Calculated properties

Q: What does r2SCAN give for Bi2In7Sn3 [P2/m, no. 10]?
A: The average volume of indium atoms by Bader partitioning is 26.9 Å³, the average volume of tin atoms by Bader partitioning is 28.4 Å³ and the average volume of bismuth atoms by Bader partitioning is 32.5 Å³.

Q: What does r2SCAN+rVV10 give for La4SiBiN [Cmcm]?
A: The average volume of lanthanum atoms by Bader partitioning is 25.2 Å³, the average volume of silicon atoms by Bader partitioning is 41.2 Å³, the average volume of bismuth atoms by Bader partitioning is 45.6 Å³ and the average volume of nitrogen atoms by Bader partitioning is 14.9 Å³.

Task: estimate the r2SCAN result for Cu2InSr5 [I4/mcm, no. 140].
Answer: average volume of strontium atoms by Bader partitioning 25.9 Å³, average volume of copper atoms by Bader partitioning 39.1 Å³ and average volume of indium atoms by Bader partitioning 71.7 Å³

Task: estimate the r2SCAN+rVV10 result for Hf4Co2Bi5 [P2/m].
Answer: average volume of hafnium atoms by Bader partitioning 16.5 Å³, average volume of cobalt atoms by Bader partitioning 15.8 Å³ and average volume of bismuth atoms by Bader partitioning 39.6 Å³

Task: estimate the r2SCAN result for H5K3Pd [P4/mbm, no. 127].
Answer: average volume of potassium atoms by Bader partitioning 22.1 Å³, average volume of palladium atoms by Bader partitioning 27.4 Å³ and average volume of hydrogen atoms by Bader partitioning 12.5 Å³

Q: What does r2SCAN give for cubic sodium tetrathioantimonate?
A: The average volume of sodium atoms by Bader partitioning is 10.2 Å³, the average volume of antimony atoms by Bader partitioning is 17.6 Å³ and the average volume of sulfur atoms by Bader partitioning is 34.2 Å³.

Task: estimate the r2SCAN+U result for BaCr(PO4)2 [P-3].
Answer: average volume of barium atoms by Bader partitioning 24.1 Å³, average volume of chromium atoms by Bader partitioning 6.7 Å³, average volume of phosphorus atoms by Bader partitioning 2.8 Å³ and average volume of oxygen atoms by Bader partitioning 14.7 Å³

Q: What does r2SCAN+rVV10 give for Na2P2Rb2Se6 [C2/m, no. 12]?
A: The average volume of rubidium atoms by Bader partitioning is 29.1 Å³, the average volume of sodium atoms by Bader partitioning is 9.7 Å³, the average volume of phosphorus atoms by Bader partitioning is 15.1 Å³ and the average volume of selenium atoms by Bader partitioning is 39.6 Å³.

Task: estimate the r2SCAN+rVV10 result for Ca4SSeTe2 [P2/m, no. 10].
Answer: average volume of calcium atoms by Bader partitioning 14.1 Å³, average volume of tellurium atoms by Bader partitioning 45.9 Å³, average volume of selenium atoms by Bader partitioning 39.0 Å³ and average volume of sulfur atoms by Bader partitioning 36.2 Å³

Task: estimate the r2SCAN result for ZrTi2CuN [P4/mmm].
Answer: average volume of zirconium atoms by Bader partitioning 14.7 Å³, average volume of titanium atoms by Bader partitioning 12.0 Å³, average volume of copper atoms by Bader partitioning 22.8 Å³ and average volume of nitrogen atoms by Bader partitioning 11.7 Å³

Task: estimate the r2SCAN result for Cr3FeNi12 [P4/mmm, no. 123].
Answer: average volume of chromium atoms by Bader partitioning 9.7 Å³, average volume of iron atoms by Bader partitioning 10.0 Å³ and average volume of nickel atoms by Bader partitioning 11.3 Å³

Q: What does r2SCAN give for CrO4Pd [C2/c, no. 15]?
A: The average volume of palladium atoms by Bader partitioning is 20.6 Å³, the average volume of chromium atoms by Bader partitioning is 7.5 Å³ and the average volume of oxygen atoms by Bader partitioning is 15.0 Å³.

Task: estimate the r2SCAN result for FeNPtV2 [P4/mmm, no. 123].
Answer: average volume of vanadium atoms by Bader partitioning 9.2 Å³, average volume of iron atoms by Bader partitioning 10.1 Å³, average volume of platinum atoms by Bader partitioning 22.1 Å³ and average volume of nitrogen atoms by Bader partitioning 9.1 Å³

Task: estimate the r2SCAN result for Ca8GaMg2 [C2/m, no. 12].
Answer: average volume of calcium atoms by Bader partitioning 21.1 Å³, average volume of magnesium atoms by Bader partitioning 75.0 Å³ and average volume of gallium atoms by Bader partitioning 68.0 Å³

Task: estimate the r2SCAN+rVV10 result for caesium hydride [Cmcm, no. 63].
Answer: average volume of cesium atoms by Bader partitioning 37.9 Å³ and average volume of hydrogen atoms by Bader partitioning 18.5 Å³

Q: What does r2SCAN give for Ga3Hf2Rh [Cm, no. 8]?
A: The average volume of hafnium atoms by Bader partitioning is 14.8 Å³, the average volume of rhodium atoms by Bader partitioning is 20.9 Å³ and the average volume of gallium atoms by Bader partitioning is 16.9 Å³.

Q: What does r2SCAN give for Zr3CoZn [C2/m]?
A: The average volume of zirconium atoms by Bader partitioning is 17.9 Å³, the average volume of cobalt atoms by Bader partitioning is 19.6 Å³ and the average volume of zinc atoms by Bader partitioning is 22.2 Å³.

Q: What does r2SCAN give for Au2Cu2Ti3 [I4/mmm, no. 139]?
A: The average volume of titanium atoms by Bader partitioning is 11.8 Å³, the average volume of copper atoms by Bader partitioning is 14.0 Å³ and the average volume of gold atoms by Bader partitioning is 21.5 Å³.

Q: What does r2SCAN give for zinc platinocyanide [P4_2/mcm, no. 132]?
A: The average volume of zinc atoms by Bader partitioning is 11.6 Å³, the average volume of platinum atoms by Bader partitioning is 25.7 Å³, the average volume of carbon atoms by Bader partitioning is 12.2 Å³ and the average volume of nitrogen atoms by Bader partitioning is 23.1 Å³.

Task: estimate the r2SCAN result for N4Na6W [P6_3mc, no. 186].
Answer: average volume of sodium atoms by Bader partitioning 9.4 Å³, average volume of tungsten atoms by Bader partitioning 12.2 Å³ and average volume of nitrogen atoms by Bader partitioning 23.2 Å³

Task: estimate the r2SCAN result for Cr8Hf3Ti [P3m1, no. 156].
Answer: average volume of hafnium atoms by Bader partitioning 14.4 Å³, average volume of titanium atoms by Bader partitioning 10.9 Å³ and average volume of chromium atoms by Bader partitioning 15.1 Å³

Q: What does r2SCAN give for Al2Ni9Ti [P4/mmm, no. 123]?
A: The average volume of titanium atoms by Bader partitioning is 8.7 Å³, the average volume of nickel atoms by Bader partitioning is 12.7 Å³ and the average volume of aluminum atoms by Bader partitioning is 5.1 Å³.

Q: What does r2SCAN give for Cd2LaO2PuSb2 [P4mm, no. 99]?
A: The average volume of lanthanum atoms by Bader partitioning is 20.8 Å³, the average volume of plutonium atoms by Bader partitioning is 21.1 Å³, the average volume of cadmium atoms by Bader partitioning is 20.9 Å³, the average volume of antimony atoms by Bader partitioning is 35.4 Å³ and the average volume of oxygen atoms by Bader partitioning is 13.6 Å³.

Q: What does r2SCAN+U give for Na2NiO4Rh [P2/m, no. 10]?
A: The average volume of sodium atoms by Bader partitioning is 7.5 Å³, the average volume of nickel atoms by Bader partitioning is 8.8 Å³, the average volume of rhodium atoms by Bader partitioning is 11.3 Å³ and the average volume of oxygen atoms by Bader partitioning is 12.2 Å³.